Calculated properties

r²SCAN run on Cl_O in a-InGaZnO4, at an O site originally bonded to Ga at 1.86 Å, Zn at 1.97 Å, In at 2.21 Å (remark: a learned potential made the glass; not checked against measurements; one site in one model; includes a lasting rearrangement of the glass) finished: Fermi level, counted upwards from the conduction band minimum, at which the ion takes two electrons and parts into a neutral O vacancy and a distant ion (charge +1) = 0.57 eV